We ran r²SCAN on Ta<sub>3</sub>Ge<sub>4</sub>Si<sub>2</sub> [C2, No. 5] and found that its minimum distance from Ge to its nearest neighbors is 2.616 angstrom and its distance from Ge to its farthest first-shell neighbor is 3.351 angstrom.